formula & symmetry & case & theory & remark & result \\
\hline
Ca$_{2}$MgAl$_{3}$ & R$\bar{3}$m, #166 & In dopant on an Al site, 1 of 24 replaced & SevenNet-0 (machine-learned potential) & - & substitution energy -0.16 eV \\
Pb$_{3}$S$_{2}$Te & C2/c, #15 & - & DFT-PBEsol & - & average volume per atom 28.2 Å³/atom \\
SrMg$_{2}$Zn$_{2}$ & I4/mmm, #139 & (100) facet, thickness t = 8.8 Å & r²SCAN+rVV10 & - & near-Fermi-level density of states (DOS, window half-width ≈ 0.2 eV) 0.680 states/eV per atom \\
La$_{2}$RuPt$_{3}$As$_{4}$ & P$\bar{4}$m2, #115 & neutral La antisite on the Pt site (4-fold site), supercell of 30 atoms & DFT-r2SCAN & - & near-Fermi-level density of states (DOS, window half-width ≈ 0.4 eV) 0.417 states/eV per atom \\
4Hb-TaS$_{2}$ & - & Mg dopant on a Ta site (site 1 of 2), 1 of 12 replaced & DFT-r2SCAN & doubtful: it includes the strain energy of another functional's geometry & substitution energy 0.53 eV \\
TaNb$_{3}$C$_{5}$ & Cm, #8 & - & DFT-r2SCAN & - & heat of formation -0.20 eV atom⁻¹ \\
AuGaSe$_{2}$ & Pna2$_{1}$, #33 & (010) facet, thickness t = 8.5 Å & optB86b-vdW & - & CBM depth below vacuum 4.00 eV \\
tetragonal rutile VO$_{2}$ & - & (101) facet, thickness t = 7.2 Å & DFT-r2SCAN & - & net spin moment 0.33 μB per atom \\